formula  space group  system  theory  remark  ²⁹Si isotropic hyperfine coupling constant [MHz]  anisotropic part b of the silicon-29 hyperfine interaction (where A∥ = a + 2b) [MHz]
alpha-quartz SiO$_2$  -  Ge$_{\mathrm{Si}}$ center, charge -1, spin 1/2, about C1 symmetry, nucleus: Si with 4 O at 1.58 to 1.63 Å, 3.22 Å from the atom with the most spin  PBEsol on HSE06 geometries  a lower, rearranged state exists; the isotropic part lacks core polarization  -33.2  -1.28
Si  -  Re$_{\mathrm{Si}}$ center, charge 0, spin 1/2, about D2d symmetry, nucleus: Si with 4 Si at 2.35 to 2.36 Å, 4.51 Å from the atom with the most spin, mean of 8 alike  HSE06  a mean over unlike nuclei or directions; the isotropic part lacks core polarization  1.03  -0.20
4H-SiC  P6$_3$mc, No. 186  Mg$_{\mathrm{Si}}$-V$_{\mathrm{Si}}$ pair, 4H polytype, charge +1, spin 3/2, on the quasi-cubic site of Si and the quasi-cubic site of Si, about C1 symmetry, nucleus: Si with 4 C at 1.85 to 1.90 Å, 1.85 Å from the atom with the most spin  DD-PBE0 on HSE06 geometries  a state with opposed spins is lower; the ground state is unsure; the isotropic part lacks core polarization  16.5  0.39
β-Si3N4  P63/m  Al on Si's site next to interstitial O, charge 0, spin 1/2, about C1 symmetry, nucleus: Si with 4 N at 1.73 to 1.74 Å, 3.29 Å from the atom with the most spin  PBEsol on HSE06 geometries  the isotropic part lacks core polarization  10.9  -0.53
Si2N2O  Cmc21  vacancy of O, charge -1, spin 1/2, about C1 symmetry, nucleus: Si with 1 O at 1.63 Å and 3 N at 1.72 to 1.74 Å, 4.85 Å from the atom with the most spin  HSE06  the isotropic part lacks core polarization  -49.6  -1.91